Simulation summary

HSEsol predicts that Zn2TeS in Cm has a ΔHf of -0.73 eV per atom. r2SCAN predicts that Na2Au3Sn5 in Cmc21 has a volume per atom of 23.6 A^3/atom.